DFT results

Calculations on the removal of one surface atom as SiBr(g) on originally adsorbate-free Si(100) with buckled dimer rows in p(2×2) order, with 5.1 Br nm⁻² added by adsorption (1.18 nm² cell) with RPBE//r²SCAN+rVV10 (remark: not checked against measurements; an upper bound) yield a removal energy (at the easiest site found, with any ligands taken from the surface) of 4.86 eV. Calculations on the removal of one surface atom as SiO(g) on (2×1)-reconstructed Si0.5Ge0.5(100) surface with every dimer atom capped by a single Cl, after adsorbing 13.1 × 10¹⁴ O atoms/cm² (1.23 nm² cell) with HSE06//r²SCAN+rVV10 (remark: not checked against measurements; a rebuilt layer, which a real surface needn't reach; an upper bound; one random arrangement of the alloy) yield a removal energy (at the easiest site found, with any ligands taken from the surface) of 5.05 eV. With rev-vdW-DF2//r²SCAN+rVV10, we obtain for the removal of one surface atom as H2O(g) on hydroxyl-terminated m-HfO2 (-111), 2.3 terminal plus 2.3 bridging OH per nm², at a HCl coverage of 1.5 per nm² (1.31 nm² cell) (remark: not checked against measurements; an upper bound) a removal energy (at the easiest site found, with any ligands taken from the surface) of 1.23 eV. With r²SCAN+rVV10, we obtain for the removal of one surface atom as AlF3(g) on clean AlN(10-10) surface after uptake of 19.4 F atoms/nm² (0.93 nm² cell) (remark: not checked against measurements; a rebuilt layer, which a real surface needn't reach; an upper bound) a removal energy (at the easiest site found, with any ligands taken from the surface) of 3.42 eV. Calculations on the removal of one surface atom as CuCl(g) on Cu(110) + 2.8 Cl/nm² (adsorbed on the bare surface) (0.72 nm² cell) with rev-vdW-DF2//r²SCAN+rVV10 (remark: not checked against measurements; an upper bound) yield a removal energy (at the easiest site found, with any ligands taken from the surface) of 3.72 eV. With rev-vdW-DF2//r²SCAN+rVV10, we obtain for the removal of one surface atom as AlF(g) on Al(110) + 8.9 F/nm² (adsorbed on the bare surface) (0.90 nm² cell) (remark: not checked against measurements; a rebuilt layer, which a real surface needn't reach; an upper bound) a removal energy (at the easiest site found, with any ligands taken from the surface) of 2.40 eV. Calculations on the removal of one surface atom as RuBr4(g) on Ru(0001) + 7.9 Br/nm² (adsorbed on the bare surface) (0.76 nm² cell) with rev-vdW-DF2//r²SCAN+rVV10 (remark: not checked against measurements; an upper bound) yield a removal energy (at the easiest site found, with any ligands taken from the surface) of 8.04 eV. Calculations on the removal of one surface atom as H2O(g) on rearranged amorphous SiO2 with free OH groups after adsorption of 2.8 HF/nm² (1.45 nm² cell) with RPBE//r²SCAN+rVV10 (remark: not checked against measurements; a rebuilt layer, which a real surface needn't reach; an upper bound; one patch of a glass that a learned potential made) yield a removal energy (at the easiest site found, with any ligands taken from the surface) of 0.21 eV. With RPBE//r²SCAN+rVV10, we obtain for the removal of one surface atom as AgI(g) on Ag(111) + 1.2 I/nm² (adsorbed on the bare surface) (0.86 nm² cell) (remark: not checked against measurements; an upper bound) a removal energy (at the easiest site found, with any ligands taken from the surface) of 2.04 eV. Calculations on the removal of one surface atom as GeBr2(g) on germanium (100) surface, initially bare with p(2×2) buckled dimers, after adsorption of 4.7 × 10¹⁴ HBr molecules/cm² (1.28 nm² cell) with HSE06//r²SCAN+rVV10 (remark: not checked against measurements; a rebuilt layer, which a real surface needn't reach; an upper bound) yield a removal energy (at the easiest site found, with any ligands taken from the surface) of 2.00 eV. With HSE06//r²SCAN+rVV10, we obtain for the removal of one surface atom as H2O(g) on hydroxylated bixbyite Y2O3(111) (3.1 bridging OH/nm²) after adsorption of 2.1 HF/nm² (1.94 nm² cell) (remark: not checked against measurements; an upper bound) a removal energy (at the easiest site found, with any ligands taken from the surface) of 1.33 eV. With r²SCAN+rVV10, we obtain for the removal of one surface atom as H2O(g) on w-ZnO(10-10) (wurtzite) following HBr adsorption on the clean surface to θ = 1.5 nm⁻² (1.34 nm² cell) (remark: not checked against measurements; an upper bound) a removal energy (at the easiest site found, with any ligands taken from the surface) of 3.82 eV.